Computed values

Crystal & Case & Method & Remark & Result \\
\hline
freestanding (111)-oriented cubic fluorite CeO$_{2}$ (Fm-3m) film 6 cation layers thick & 1×2 lateral cell (102 Å²), no adsorbates, 2 substitutional La at Ce sites and 1 V_O, dopants in the subsurface cation layer & one-shot HSE06 on r2SCAN+rVV10 orbitals and geometries & not checked against measurements; one-shot gaps come out too wide in this compound; the k-mesh can miss a band edge & electron affinity E$_{ea}$ of the film face nearer the dopant atoms 2.45 eV; depth of the conduction band minimum below the vacuum level of the far face 2.89 eV; theoretical band gap E$_{g}$ (counting any surface states) 4.29 eV \\
t-HfO$_{2}$ (100) slab in vacuum (P42/nmc, 8 cation layers) & indices for (a, b, c) = (3.6, 3.6, 5.2) Å, 4 H$_{2}$O(ads) per 37 Å² on each side & r2SCAN+rVV10 & not checked against measurements; it may have no barrier to the lower form; some molecules are loosely bound and turn easily; sensitive to the arrangement of H; only metastable; the k-mesh can miss a band edge & electron affinity of the surface with the lower vacuum level 2.22 eV \\
suspended 6-cation-layer-thick TiO$_{2}$ membrane cut parallel to the (101) plane of anatase (I41/amd) & 1 Y_Ti and 1 H_i in a bare 2×1 cell of 39 Å², dopants in the first cation layer & one-shot HSE06 on r2SCAN+rVV10 orbitals and geometries & not checked against measurements; one-shot gaps come out too wide in this compound; the k-mesh can miss a band edge & electron affinity E$_{ea}$ of the film face nearer the dopant atoms 2.75 eV; depth of the conduction band minimum below the vacuum level of the far face 4.25 eV; theoretical band gap E$_{g}$ (counting any surface states) 4.12 eV \\
free-standing α-PbO$_{2}$-type (Pbcn) GeO$_{2}$(001) slab with 6 cation layers & Miller indices referred to a 4.3 × 5.3 × 4.8 Å cell, clean surface & r2SCAN+rVV10 & not checked against measurements; the k-mesh can miss a band edge & bulk-referenced electron affinity (average of the two surfaces) 6.30 eV \\
Pca2_1 Hf$_{0.5}$Zr$_{0.5}$O$_{2}$ (101) slab in vacuum (12 cation layers) & P along c, Hf and Zr ordered on alternate planes, 1×2 in-plane supercell, transfer of 1 O²⁻ per 74 Å² from the negative side to the positive side & one-shot HSE06 on r2SCAN+rVV10 orbitals and geometries & not checked against measurements; the k-mesh can miss a band edge & χ (P⁺ surface) 2.32 eV \\
free-standing rutile (P42/mnm) TiO$_{2}$(110) slab with 6 cation layers & bare 2×1 supercell of 38 Å² with 1 Si substituting for Ti, dopants in the surface cation layer & one-shot HSE06 on r2SCAN+rVV10 orbitals and geometries & not checked against measurements; one-shot gaps come out too wide in this compound; the k-mesh can miss a band edge & electron affinity E$_{ea}$ of the film face nearer the dopant atoms 4.45 eV; depth of the conduction band minimum below the vacuum level of the far face 4.35 eV; theoretical band gap E$_{g}$ (counting any surface states) 3.94 eV \\
a free-standing (011) film of 7 cation layers cut from non-polar orthorhombic (Pbcn) ZrO2 & indexed on a 5.0 × 5.6 × 5.2 Å cell, bare & one-shot HSE06 on r2SCAN+rVV10 orbitals and geometries & not checked against measurements; the Pbcn crystal isn't quite a minimum; it may have no barrier to the lower form; only metastable; the k-mesh can miss a band edge & bulk-referenced electron affinity (average of the two surfaces) 0.86 eV \\
a free-standing (100) film of 6 cation layers cut from cubic (fluorite, Fm-3m) CeO2 & with 3 HF taken up on each face per 29 Å² cell & one-shot HSE06 on r2SCAN+rVV10 orbitals and geometries & not checked against measurements; some molecules are loosely bound and turn easily; sensitive to the arrangement of H; one-shot gaps come out too wide in this compound; the k-mesh can miss a band edge & bulk-referenced electron affinity (average of the two surfaces) 3.78 eV \\